Simulation summary

formula	case	theory	remark	Si–Cl distance of the forming or breaking bond in the activated complex [Å]	Hf–O distance of the forming or breaking bond in the activated complex [Å]	Si–O distance of the forming or breaking bond in the activated complex [Å]	Hf–Cl distance of the forming or breaking bond in the activated complex [Å]
amorphous HfO₂ with 6.7×10¹⁴ OH/cm²	reaction O-[C4H12NSi]* + HfCp2Cl2 → O-Hf(C5H5)2Cl* + [C4H12NSi]Cl (HfCp2Cl2 = dichlorobis(cyclopentadienyl)hafnium) at a full inhibitor layer of bis(dimethylamino)dimethylsilane (bound by SiMe2(NMe2)2 + H* → SiC4H12N* + C2H7N; 1.7 per nm²), less one molecule per cell,, 1.19 nm² of surface per supercell	r2SCAN+rVV10	an unconfirmed saddle; one patch of a glass that a learned potential made	2.16	2.02	2.16	3.15
methylated amorphous SiO₂ as a model for SiOCH, with 2.8 Si–CH₃ nm⁻² and 1.4 OH nm⁻²	reaction O-[C3H9Si]* + HfCl4 → O-HfCl3* + [C3H9Si]Cl at a full inhibitor layer of (dimethylamino)trimethylsilane (bound by SiMe3(NMe2) + H* → SiC3H9* + C2H7N; 0.7 per nm²), 1.45 nm² of surface per supercell	r2SCAN+rVV10	one patch of a glass that a learned potential made; the slab may have a lower form	2.56	2.16	2.08	2.49